Simulation summary

In2SeS in R3m / r2SCAN+rVV10 / formation energy from the elements: -0.67 eV/atom
Sc2Hg4Zn in P4/mmm / GGA-PBEsol / mass density: 10.92 g/cc / E_hull (compound itself excluded from the hull): 110 meV atom⁻¹ / density of states at the Fermi level: 0.70 per eV per atom